First-principles data

When the reaction MoH2(Cp)* → MoH2* + (Cp)* on Mo(111) is calculated with RPBE//rev-vdW-DF2 (remark: this method puts whole depositions too far uphill), the reaction energy for separately adsorbed reactants and products is 0.17 eV. When the etch step *ReCl4 + *Cl → ReCl5(g) (the Re is an adatom, and takes Cl from the terrace) on Re(0001) bearing 5.7 terrace Cl per nm² (1.05 nm² supercell) is calculated with rev-vdW-DF2//r2SCAN+rVV10 (remark: not checked against measurements; a structure isn't fully relaxed), the reaction energy to the adsorbed products, before desorption is 0.23 eV and the ΔE_reaction (product adsorbed, most stable form found) is -0.07 eV. We ran r2SCAN+rVV10//rev-vdW-DF2 on the reaction Ir(C2H4)Cl2* → IrCl2* + C2H4* on Ir(111) (remark: this method puts whole depositions too far uphill; a bond is so stretched that an adsorbate may be little more than its pieces) and found that its reaction energy for separately adsorbed reactants and products is -0.13 eV. When the reaction benzotriazole → C6H4N3* + H* (by N-H scission, opening one of the surface's Si-O bonds) on non-crystalline SiO2 with 4.1 surface OH groups per square nanometer (surface cell area 1.45 nm²) is calculated with optB88-vdW//r2SCAN+rVV10 (remark: not checked against measurements; one patch of a glass that a learned potential made; the slab has a lower form), the reaction energy before product desorption, relative to the separated reactants is -0.62 eV. We ran rev-vdW-DF2 on the reaction H2* → 2 H* on Si-terminated tetragonal MoSi2(112) precovered with 3.2 CH per nm² (1.24 nm² cell) (remark: not checked against measurements) and found that its reaction energy for separately adsorbed reactants and products is -1.29 eV. We ran rev-vdW-DF2 on the reaction CN* → C* + N* on Ru/Si-terminated CsCl-type RuSi(110) (remark: not checked against measurements) and found that its reaction energy for separately adsorbed reactants and products is 0.29 eV. We ran r2SCAN+rVV10//rev-vdW-DF2 on SiH3(ads) → SiH2(ads) + H(ads) on CoSi2(110) with mixed Co/Si termination (remark: not checked against measurements) and found that its reaction energy for separately adsorbed reactants and products is -0.13 eV. When the formation of CH4* and Al* from Al(CH3)* and H* on Rh(111) is calculated with rev-vdW-DF2 (remark: this method puts whole depositions too far uphill), the reaction energy for separately adsorbed reactants and products is 0.61 eV.